DFT results

Calculations on a Ga monovacancy in GaN (gallium nitride) (charge 0, spin 3/2, about C3v symmetry, nucleus: Ga with 4 N at 1.95 to 1.96 Å, 3.56 Å from the atom with the most spin, mean of 3 alike) with PBEsol on HSE06 geometries (remark: the isotropic part lacks core polarization) yield an A_iso(⁶⁹Ga) of -3.79 MHz and a b(⁶⁹Ga) (axial hf term, A∥ = a + 2b) of 0.20 MHz.